First-principles data

## elemental silicon, substitutional S, charge +1, spin 1/2, about C3v symmetry, nucleus: Si with 3 Si at 2.35 Å and 1 S at 2.45 Å, with the most spin, mean of 3 alike
PBEsol on HSE06 geometries results
net unpaired spin inside the atomic Voronoi polyhedron: 0.097 electrons

## β-Si$_{3}$N$_{4}$(0001) surface terminated with 6.0 F and 6.0 NH per nm², ligand transfer F* + Sn(acac)2 → acac* + SnF(acac), which hands acac to a top Si atom (originally bonded to 3 N and 1 F), 1.50 nm² slab cell
HSE06-D3(BJ)//r²SCAN+rVV10 results
remark: r2SCAN+rVV10 missed its lab check on barriers; a lower path may exist
E(TS) − E(adsorbed state): 2.10 eV
saddle-point energy relative to the separated reactants: 1.29 eV
reverse reaction barrier with the products still adsorbed: 1.69 eV
overall activation barrier including product desorption (maximum energy increase from any state to a subsequent one): 2.10 eV